Compound	Space group	Functional	ΔEf [eV atom⁻¹]
Au1 Pa1 Zn1	No. 194	r2SCAN meta-GGA	-0.4
Ag2 F8 Ti1	No. 2	r2SCAN+U	-2.3
Co1 Fe2 Lu1	No. 166	r2SCAN meta-GGA	-0.1
U4Ru6Ir7	C2/m	r2SCAN meta-GGA	-0.4
Bi1 Cs2 Li1	No. 63	HSEsol	-0.5
B1 C5 La1	No. 6	r2SCAN meta-GGA	-0.1
Li2 O6 Ti3	No. 5	r2SCAN meta-GGA	-3.0
Mn4FeSb4	Imm2	r2SCAN meta-GGA	-0.1